We ran HSE06+D3 on hexagonal MoS2 [P-6m2, no. 187] (+1.5% biaxial strain in the (0001) plane) and found that its calculated VBM–CBM gap is 1.36 eV. We ran HSE06+D3 on InGa2TeSe2 [P3m1] and found that its calculated VBM–CBM gap is 0.99 eV. We ran rev-vdW-DF2 on cubic Ta5W3 [Im-3m, no. 229] and found that its calculated VBM–CBM gap is 0.00 eV. When hexagonal Sc2TiO [P63/mmc, no. 194] is calculated with r²SCAN, the calculated VBM–CBM gap is 0.00 eV.